Calculated properties

We ran PET-MAD-S 1.6 (machine-learned potential) on AgCu2In (F-43m, cubic) (at 2 GPa) and found that its cell volume per atom is 15.1 Å3/atom.